* cubic LiTi in Pm-3m, cubic: GGA-PBE (remark: doubtful) atomic volume 16.2 Å^3/atom
* Mo, (110) face, 19.9 Å thick layer: GGA-PBEsol surface energy σ 3.08 J/m2 [experiment: Mo (Im-3m): mean surface energy 1.96 J/m² (solid at melting point)]
* scheelite-type PbWO4 in I41/a, (001) surface, 8.9 Å film: WC surface energy σ 0.36 J/m2
* face-centered cubic Co, (111) face, 12.2 Å thick layer: revPBE magnetic moment 1.72 Bohr magnetons per atom